Computed values

| crystal | symmetry | method | remark | formation energy per atom [eV/atom] | measured |
|---|---|---|---|---|---|
| MgBeZn4Se2Te4 | Cm | DFT-r2SCAN | - | -0.71 | - |
| Mg₄Pt₂GaSi | #187 | DFT-r2SCAN | - | -0.69 | - |
| potassium azide | #166 | DFT (LDA) | - | -0.50 | KN3 (I4/mcm): formation enthalpy = -0.33 kcal/mol |
| NaAlTe₂ | #122 | MS2 | doubtful: it includes the strain energy of another functional's geometry | -0.74 | - |
| YSc₂AlN₄ | #160 | MACE-MPA-0+D3(BJ) (machine-learned potential) | - | -1.78 | - |
| Ga₄AlAs₂P₃ | #44 | DFT-HSE06 | - | -0.53 | - |
| Zr₂RuSi₂ | #71 | DFT (LDA) | doubtful: it includes the strain energy of another functional's geometry | -0.95 | - |
| LiCl₃ | #166 | DFT-PBEsol | - | -0.94 | - |
| ZnAc2O4 | I4/mmm | DFT (LDA) | - | -3.13 | - |
| BaCd₂O₃ | #164 | LAK | - | -1.78 | - |
| BaSrLaRuO₆ | #146 | DFT (LDA) | not the ground state | -2.75 | - |
| Rb₂Ra₂S₂O | #8 | DFT-HSE06 | - | -1.61 | - |
| Ti2Pd3Ag | P4mm | rev-vdW-DF2 | doubtful: it includes the strain energy of another functional's geometry | -0.52 | - |
| HfGaAl | #51 | r²SCAN+SOC | - | -0.37 | - |
| HfTi₅N₆ | #187 | r²SCAN+SOC | - | -1.81 | - |
| Ti3TaGa2N2 | P3m1 | SG4 | - | -1.19 | - |
| InGaPSb | #9 | DFT-HSE06 | - | -0.29 | - |
| AlInNb₂O₈ | #8 | DFT-r2SCAN | - | -2.78 | - |
| sodium gallium hydride | #63 | PET-MAD-S 1.6+D3(BJ) (machine-learned potential) | - | -0.14 | - |
| TlMgInI₂Br₄ | #5 | DFT-r2SCAN | - | -1.24 | - |
| Ge₄S₂SeTe | #12 | PET-OMat-S (machine-learned potential) | - | -0.15 | - |
| GdOH | P4/nmm | DFT-HSE06 | - | -2.27 | - |
| Cs₂CoRhS₄ | #44 | DFT-r2SCAN | - | -0.84 | - |
| PdCuSn₂ | #225 | DFT-PBEsol | - | -0.11 | - |